Task: estimate the optB88-vdW result for Re1 Te4 W1 (space group P-6m2).
Answer: density of states within about 0.2 eV of the Fermi level 0.576 states/eV per atom

Q: What does DFT-PBE give for spinel Y2CdSe4?
A: The volume is 29.4 Å³/atom.

Task: estimate the SevenNet-l3i5 (machine-learned potential) result for Ge1 O6 W1 Zn2 (space group R3).
Answer: volume 12.5 Å³/atom

Q: What does DFT-PBEsol give for a freestanding sheet of S5 Se1 W3 (uniaxially strained by +2.25% along a shortest lattice vector) (remark: doubtful)?
A: The electron affinity is 3.76 eV.

Q: What does DFT (r2SCAN) give for Ge1 Hf1 Si1 Ta1 (space group Pm)?
A: The density of states within about 0.2 eV of the Fermi level is 0.469 states/eV per atom.

Q: What does DFT (r2SCAN) give for SnWO5 (space group Cc) (at 2 GPa)?
A: The calculated band gap is 1.85 eV.

Q: What does DFT-PBE give for Nb1 Ru1 (space group R-3m)?
A: The density of states within about 0.2 eV of the Fermi level is 1.234 states/eV per atom and the mean Fermi velocity is 4.401 10⁵ m/s.

Q: What does SevenNet-0 (machine-learned potential) give for Hg6S5Se (space group P3m1)?
A: The lowest optical phonon at the zone centre (negative if imaginary) is 14.99 cm⁻¹.